DFT results

We ran r2SCAN on HSE06 geometries on the N(O)–F(i) center in α-quartz silica in P3_221, no. 154 (charge +1, spin 1/2, about C1 symmetry, nucleus: N with 1 F at 1.33 Å and 2 Si at 1.84 to 1.85 Å, part of the defect and with the most spin) and found that its ∫(ρ↑ − ρ↓) dV over the atom's Voronoi cell is 0.749 electrons.
When a Si(Hf) center in ferroelectric orthorhombic hafnia (charge -1, spin 1/2, about C1 symmetry, nucleus: Si with 3 O at 1.68 to 1.71 Å, part of the defect and with the most spin) is calculated with r2SCAN on HSE06 geometries (remark: the electron may be partly the host's own), the ∫(ρ↑ − ρ↓) dV over the atom's Voronoi cell is 0.600 electrons.